{"formula": "α-cristobalite SiO2(101) with 4.9 Q3 silanols (single Si-OH) per nm²", "case": "reaction O-H* + SiH2I2 → O-SiH2I* + HI (first ligand exchange), 1.63 nm² supercell", "xc": "r²SCAN+rVV10", "Bader net atomic charge on the reacting O atom, transition state [e]": -1.55, "Bader net atomic charge on the reacting H atom, transition state [e]": 0.66, "Bader net atomic charge on the reacting Si atom, transition state [e]": 2.61, "Bader net atomic charge on the reacting I atom, transition state [e]": -0.58}
{"formula": "β-Si3N4(0001) with 6.0 × 10¹⁴ cm⁻² OH and 6.0 × 10¹⁴ cm⁻² NH", "case": "reaction Ru(tmm)(CO)3 → Ru(tmm)(CO)2* + CO (Ru(tmm)(CO)3 = tricarbonyl(trimethylenemethane)ruthenium) at a full inhibitor layer of (dimethylamino)trimethylsilane (bound by SiMe3(NMe2) + H* → SiC3H9* + C2H7N; 2.0 per nm²), less one molecule per cell,, surface cell area 1.50 nm²", "xc": "r²SCAN+rVV10", "remark": "an unconfirmed saddle; the slab has a lower form", "Bader net atomic charge of the reacting O at the saddle point [e]": -1.47, "Bader net atomic charge of the reacting Ru at the saddle point [e]": 0.88, "Bader net atomic charge of the reacting C at the saddle point [e]": 1.09}